{"compound": "In2SnF4", "space_group": "I4/mmm", "system": "on the lattice of In2PbF4", "method": "rVV10", "average nearest-neighbour interatomic distance [Å]": 2.503, "Sn-site bond length averaged over the 8 nearest neighbours [Å]": 2.547}